Computed values

r2SCAN predicts that Al₈Mn₄Th in I4/mmm has a bulk modulus of 95 GPa. r2SCAN+rVV10 gives BaCuHoTe₃ in Cmcm (remark: 4f levels left out) an energy above hull of 0.0 meV/atom, a density of 6.78 g/cm³ and a formation energy with spin-orbit coupling of -1.459 eV/atom.